{"compound": "matlockite-type BaFCl", "space_group": "P4/nmm", "system": "[001], [110] shear strain component = +1.2%", "method": "r²SCAN", "remark": "without LO-TO splitting", "top optical phonon [cm⁻¹]": 284}
{"compound": "SnGe2S6", "space_group": "C2/c", "method": "AM05", "remark": "doubtful", "hole mass (harmonic mean over directions) [m_e]": 1.587}
{"compound": "VTa2", "space_group": "P-3m1", "method": "optB88-vdW", "theoretical band gap [eV]": 0.00}
{"compound": "Ta2O5", "space_group": "C2/m", "method": "HSE06", "remark": "doubtful: a label or description may not fit the structure that was computed", "theoretical band gap [eV]": 4.19, "experiment": "Ta2O5 (phase not stated): band gap 3.9 eV"}